Calculated properties

Q: What does HSE06 give for selenium substituting for chlorine (SeCl) in tungsten dichloride dioxide (WO2Cl2) (Pmc21, #26) (remark: further charges may be stable)?
A: The transition level above valence band (0/-1) is 2.37 eV and the transition level below conduction band (0/-1) is 0.83 eV.